crystal; space group; case; functional; result
Ga2Al3AsSb4; P1; Mg substituting for Al (site 2 of 3), 1 in 12; DFT-r2SCAN; "lattice parameter along the a axis 4.282 Å; cell parameter along the b axis 6.082 Å; cell length c 11.39 Å; ⟨d⟩ from the doped site to its 4 NNs 2.710 Å; volume change per atom 0.579 %"
ScS; P63/mmc; -; DFT-PBEsol; "lattice parameter along the a axis 3.550 Å; cell length c 6.362 Å"
TiNbMo₂; Fm-3m; -; DFT-r2SCAN; lattice parameter along the a axis 6.378 Å
hexagonal Ni₃Sn; -; Sb-for-Sn substitution (Sb_Sn), 1-in-6 replacement; DFT-r2SCAN; "lattice parameter along the a axis 5.241 Å; cell length c 4.214 Å; ⟨d⟩ from the doped site to its 12 NNs 2.618 Å; volume change per atom -0.017 %"
Mg₂YPd₄Sn; R-3m; -; DFT-r2SCAN; "lattice parameter along the a axis 4.672 Å; cell length c 22.56 Å"
HfV₂B₆; P-31m; Ga-for-B substitution (Ga_B), 1-in-18 replacement; DFT-r2SCAN; "lattice parameter along the a axis 5.364 Å; cell length c 3.239 Å; ⟨d⟩ from the doped site to its 3 NNs 1.972 Å; volume change per atom 4.774 %"
Ba₂AgZn₃In₄; C222; -; DFT-PBEsol; "lattice parameter along the a axis 6.662 Å; cell parameter along the b axis 6.678 Å; cell length c 11.24 Å"
Ga₆PAs₅; Pmm2; -; DFT-r2SCAN; "lattice parameter along the a axis 3.980 Å; cell parameter along the b axis 11.96 Å; cell length c 5.625 Å"
InAl₃As₃Sb; Pm; -; DFT-r2SCAN; "lattice parameter along the a axis 5.892 Å; cell parameter along the b axis 4.176 Å; cell length c 8.349 Å"
NaTlCdTe₂; C2/m; In-for-Cd substitution (In_Cd), 1-in-6 replacement; DFT-r2SCAN; "lattice parameter along the a axis 18.07 Å; cell parameter along the b axis 4.907 Å; cell length c 8.821 Å; ⟨d⟩ from the doped site to its 4 NNs 3.001 Å; volume change per atom 0.490 %"
scheelite-type ScVO4; I41/a; Li substituting for V, 1 in 10; DFT-HSE06; "lattice parameter along the a axis 4.868 Å; cell length c 10.61 Å; ⟨d⟩ from the doped site to its 4 NNs 1.903 Å; volume change per atom 0.888 %"
MgRh4Al3; P4/mmm; -; DFT-r2SCAN; "lattice parameter along the a axis 4.234 Å; cell length c 6.007 Å"